First-principles data

[r2SCAN meta-GGA] Sr2Ca2YbC3P2 (space group Pnma): net magnetic moment = 0.00 μB/atom
[r2SCAN meta-GGA] IrCu2Zn (space group P4/mmm): net magnetic moment = 0.00 μB/atom